Computed values

According to SevenNet-l3i5 (machine-learned potential), a Se-for-Li substitution in α-Li$_2$O (site fraction 1/16) (remark: doubtful) has a substitution energy of 4.1 eV.

According to PBEsol, rhombohedral GaZnAg$_2$Ca$_4$ [R$\bar{3}$m] has a ΔH$_f$ of -0.3 eV per atom.

According to LDA, the (110) surface of TiNbVIr [F-43m] (8.7 Å film) has a WF of 4.2 eV.

According to PET-MAD-S 1.6+D3(BJ) (machine-learned potential), trigonal Ga$_6$P$_5$As [P31m] (remark: without LO-TO splitting) has a highest optical phonon frequency at Γ of 379 cm⁻¹.

At the HISS level, a (100)-oriented orthorhombic CuAgF$_3$ surface [Pnma] (d$_{slab}$ = 5.5 Å) (remark: doubtful: the cells may differ in a second way, such as a distortion that only some of them made, so their differences needn't come from the stated change) shows a calculated electronic band gap of 3.9 eV.

At the HISS level, orthorhombic SnAg$_2$RaSe$_4$ [I222] shows a calculated electronic band gap of 1.5 eV.

At the r²SCAN+rVV10 level, a sheet of Mg2MnI6 [P-31m] (1 layer) shows a net spin moment of 0.6 Bohr magnetons per atom.

At the r²SCAN level, a (010)-oriented monoclinic TiMn$_2$Se$_4$ surface [Cm] (d$_{slab}$ = 5.2 Å) shows an electron affinity χ of 5.2 eV.